Simulation summary

ZnSc2Si [P4/mmm] was studied in PBE, where its density of states within about 0.2 eV of the Fermi level equals 0.735 states/eV per atom and its mean Fermi velocity equals 2.860 10⁵ m/s.
Within r²SCAN, In3Co4Au [P-6m2] (at a pressure of 5 GPa) is found to have a density of states within about 0.2 eV of the Fermi level of 0.870 states/eV per atom, a spin polarisation near the Fermi level of -65.73 % and a largest spin moment on one atom of 2.102 μB.